{"formula": "orthorhombic Sn₂PI", "sg": "Pmc2₁", "case": "(100)-plane biaxial strain: -1.5%", "xc": "rev-vdW-DF2", "longest Sn–neighbour distance in the first coordination sphere [angstrom]": 2.685, "lattice strain Δd/d_0 of the (100) planes [%]": 1.198}
{"formula": "tetragonal ZrOS", "sg": "P4̄m2", "xc": "MACE-MPA-0 (machine-learned potential)", "remark": "doubtful: the cell is unstable against strain in DFT", "elastic stiffness c44 [GPa]": 6.09, "Poisson's ratio (Voigt–Reuss–Hill average)": 0.369, "longitudinal sound speed in the polycrystalline material [km/s]": 3.980, "aggregate shear-wave velocity V_S [km/s]": 1.816, "Debye characteristic temperature from elastic data [K]": 227.7}
{"formula": "tetragonal SmAuGa₃", "sg": "I4̄m2", "xc": "MACE-MPA-0 (machine-learned potential)", "remark": "without LO-TO splitting", "highest optical phonon frequency at Γ [cm⁻¹]": 250}
{"formula": "cubic Li₂O", "sg": "Pn3̄m", "xc": "GGA-PBEsol", "remark": "doubtful: the cell is unstable against strain in DFT", "elastic stiffness c11 [GPa]": 47.56, "elastic stiffness c12 [GPa]": 56.25, "elastic stiffness c44 [GPa]": 31.85}
{"formula": "rhombohedral Cd₂PI", "sg": "R3m", "case": "(0001)-plane biaxial strain: -1.5%", "xc": "GGA-PBEsol", "remark": "without LO-TO splitting", "highest optical phonon frequency at Γ [cm⁻¹]": 305}
{"formula": "Ga2AlSb3", "sg": "I-4m2", "xc": "GGA-PBE", "a-axis lattice constant [angstrom]": 4.407, "lattice parameter c [angstrom]": 18.51, "crystal density [g/cm³]": 4.911, "average nearest-neighbor distance [angstrom]": 2.689}
{"formula": "cubic MoFe₂Al", "sg": "Fm3̄m", "xc": "GGA-PBE", "total magnetic moment per atom [Bohr magnetons per atom]": 0.20}
{"formula": "monoclinic WSn₂Se₆", "sg": "C2/m", "xc": "DFT-LDA", "mean density of states in a window of roughly ±0.2 eV centred on E_F [states/eV per atom]": 0.532}
{"formula": "monoclinic AuGaTe₂", "sg": "C2/m", "xc": "PET-MAD-S 1.6 (machine-learned potential)", "remark": "doubtful: it relaxed to a cell whose proportions differ from the given one's by over 8%", "average volume per atom [Å^3/atom]": 25.9}
{"formula": "trigonal ZrNb₅CN₅", "sg": "P3m1", "case": "uniaxially strained by +1% along [112̄0]", "xc": "r²SCAN", "average volume per atom [Å^3/atom]": 11.0}
{"formula": "AuGa3", "sg": "Amm2", "xc": "GGA-PBEsol", "a-axis lattice constant [angstrom]": 5.969, "length of lattice vector b [angstrom]": 2.882, "lattice parameter c [angstrom]": 8.267, "crystal density [g/cm³]": 9.485, "average nearest-neighbor distance [angstrom]": 2.686, "shortest Ga–neighbor distance in the first coordination shell [angstrom]": 2.679}
{"formula": "hexagonal ScGaO₃", "sg": "P6₃/mmc", "case": "uniaxially strained by -1% along [0001]", "xc": "MACE-MPA-0 (machine-learned potential)", "average volume per atom [Å^3/atom]": 11.3}
{"formula": "monoclinic In₆P₃AsSb₂", "sg": "Pm", "xc": "SevenNet-0 (machine-learned potential)", "VRH shear modulus G [GPa]": 15.52, "polycrystalline Young's modulus (Hill) [GPa]": 41.49, "Poisson's ratio (Voigt–Reuss–Hill average)": 0.337, "calculated Vickers hardness (empirical relation) [GPa]": 2.343, "longitudinal sound speed in the polycrystalline material [km/s]": 3.532, "aggregate shear-wave velocity V_S [km/s]": 1.752}
{"formula": "GeSi5N8", "sg": "I-4", "case": "+3% biaxial strain in the (100) plane", "xc": "GFN1-xTB (tight binding)", "average volume per atom [Å^3/atom]": 10.9}
{"formula": "rhombohedral ZnSiPBi", "sg": "R3m", "case": "P = 0.5 GPa", "xc": "PBEsol+D3(BJ)", "remark": "doubtful: the k-mesh, or the interpolation on it, may be too coarse", "total density of states (TDOS) at E_F [states/eV per atom]": 0.651, "Fermi velocity averaged over the Fermi surface [10⁵ m/s]": 5.176}
{"formula": "Ga3NP2", "sg": "P3m1", "xc": "r²SCAN", "theoretical E_gap [eV]": 0.00}
{"formula": "Ge2SbGaTe5", "sg": "P3m1", "xc": "PET-OMat-S (machine-learned potential)", "remark": "doubtful: it includes the strain energy of another functional's geometry", "formation energy per atom [eV per atom]": -0.12}
{"formula": "Sn2PbSi", "sg": "R3m", "xc": "rev-vdW-DF2", "mean density of states in a window of roughly ±0.2 eV centred on E_F [states/eV per atom]": 0.178, "Fermi velocity averaged over the Fermi surface [10⁵ m/s]": 6.020}
{"formula": "LaTiO3", "sg": "P3m1", "xc": "GGA-PBE", "formation energy per atom [eV per atom]": -2.89}
{"formula": "tetragonal CaNiPCl", "sg": "I4̄m2", "xc": "RPBE", "average volume per atom [Å^3/atom]": 20.9}
{"formula": "triclinic Ca₃Ru₂MnO₉", "sg": "P1", "xc": "PBE+U", "formation energy per atom [eV per atom]": -2.34}
{"formula": "hexagonal ZrNbN₂", "sg": "P6̄m2", "case": "uniaxially strained by +3.6% along [112̄0]", "xc": "GGA-PBE", "lattice parameter c [angstrom]": 5.538, "crystal density [g/cm³]": 7.603, "average nearest-neighbor distance [angstrom]": 2.219, "shortest Zr–neighbor distance in the first coordination shell [angstrom]": 2.278, "longest Zr–neighbour distance in the first coordination sphere [angstrom]": 2.315, "average lateral strain [%]": -0.817}
{"formula": "KAuO2", "sg": "Cmcm", "xc": "DFT-LDA", "theoretical direct band gap [eV]": 1.747}
{"formula": "zinc-blende SiGe", "case": "(110)-plane biaxial strain: +1.6%", "xc": "PET-MAD-S 1.6 (machine-learned potential)", "total energy per atom referenced to zero strain [meV/atom]": 5.445, "average of the two in-plane principal stresses (tension taken as positive) [GPa]": 2.549}
{"formula": "Ni4GeSi3", "sg": "Pm", "case": "+3% biaxial strain in the (001) plane, other dimensions held", "xc": "GGA-PBEsol", "mean density of states in a window of roughly ±0.2 eV centred on E_F [states/eV per atom]": 0.287}
{"formula": "wurtzite GaP", "sg": "P63mc", "xc": "GFN1-xTB (tight binding)", "VRH shear modulus G [GPa]": 38.69, "polycrystalline Young's modulus (Hill) [GPa]": 97.83, "elastic stiffness c11 [GPa]": 125.6, "elastic stiffness c12 [GPa]": 46.59, "elastic stiffness c13 [GPa]": 32.88, "elastic stiffness c33 [GPa]": 146.5, "observed": "GaP (F-43m): shear modulus = 56.5 GPa, Young's modulus = 140 GPa"}
{"formula": "hexagonal InAlO₃", "sg": "P6₃/mmc", "case": "+2% biaxial strain parallel to (101̄0), zero out-of-plane strain", "xc": "PET-OMAD-S (machine-learned potential)", "total energy per atom referenced to zero strain [meV/atom]": 11.28, "average of the two in-plane principal stresses (tension taken as positive) [GPa]": 7.897}
{"formula": "Al4PAs2Sb", "sg": "P3m1", "xc": "GFN1-xTB (tight binding)", "remark": "without LO-TO splitting", "highest optical phonon frequency at Γ [cm⁻¹]": 413}
{"formula": "AuCu3-type ScIn3", "sg": "Pm-3m", "case": "-3.6% uniaxial strain along [111]", "xc": "GGA-PBE", "remark": "doubtful", "Fermi velocity averaged over the Fermi surface [10⁵ m/s]": 5.693}
{"formula": "NaLi2H3", "sg": "P-3m1", "case": "-1% uniaxial strain along [11-20]", "xc": "GGA-PBEsol", "total energy per atom referenced to zero strain [meV/atom]": 0.219, "uniaxial normal stress (compression negative) [GPa]": -0.708}
{"formula": "tetragonal CaPbS₂", "sg": "P4/mmm", "xc": "PET-OMAD-S (machine-learned potential)", "average volume per atom [Å^3/atom]": 24.2}
{"formula": "rhombohedral ScAsSe₂Te", "sg": "R3m", "case": "keeping the ScSbSe₂Te lattice", "xc": "PBE+D3(BJ)", "remark": "without LO-TO splitting", "highest optical phonon frequency at Γ [cm⁻¹]": 246}